First-principles data

Formula	Space group	Case	Functional	Remark	Result
K2AuCuTe2	C2/m	-	LDA	-	ΔH_f -0.5 eV/atom
Sr4Cu4TeSSe4	P-1	-	PBEsol	-	hole effective mass (harmonic mean over directions) 0.329 mₑ
InGa5Te3Se3	Cm	-0.5% biaxial strain in the (001) plane	vdW-DF-cx	-	average electron effective mass 0.26 mₑ
Sc2As2Se3Te3	Pm	at a pressure of 4 GPa	PBEsol	-	cell volume per atom 23 Å³ per atom
CdSn2ZnO4	Imm2	-	r²SCAN+D3(BJ)	-	average electron effective mass 2.47 mₑ
matlockite-type BaFI	-	-	WC	without LO-TO splitting	highest Γ-point phonon frequency 245 cm^-1
LaTiNi	Pnma	-	optB88-vdW	doubtful: it includes the strain energy of another functional's geometry	ΔH_f -0.2 eV/atom
C8H32B6CrO2	P21/c	at a pressure of 1.5 GPa	HSE06	not the ground state; doubtful: the cells may be in different spin or electronic states, so their differences needn't come from the stated change	calculated band gap 3.5 eV
Ba3PtPd8	R-3m	same cell size and shape as Ca3PtPd8	PET-OMAD-S (machine-learned potential)	-	bulk elastic modulus 164 GPa
NbMo2Pt2Ga6	Cm	-	PET-OMat-S (machine-learned potential)	-	minimum optical phonon frequency ω_min at the Γ point (imaginary modes negative) 45.88 cm^-1
Fe3Pd5	Cmmm	moments aligned ferromagnetically	v2-sregTM	-	DOS within ~0.4 eV of E_F 0.793 states/eV per atom; DOS spin polarization near E_F -62.90 %; largest atomic spin magnetic moment 3.188 μ_B
Sc3C	R-3c	-	SevenNet-l3i5 (machine-learned potential)	-	cell volume per atom 19 Å³ per atom
perovskite YRuO3	-	-	TM	-	magnetic moment per atom 0.2 μB/atom
NaScO2	R-3m	-	PBEsol	-	average electron effective mass 0.46 mₑ
FePtCu	Imm2	spins 120° spiral	WC	-	DOS within ~0.4 eV of E_F 0.865 states/eV per atom; largest atomic spin magnetic moment 2.905 μ_B; energy relative to the FM-initialized state 178.3 meV per Fe atom
ZnAl2B6	P6/mmm	P6/mmm order with 42% unlike pairs	SevenNet-0 (machine-learned potential)	-	configurational energy relative to the ordered P6/mmm structure containing 50% unlike pairs -8.672 meV/atom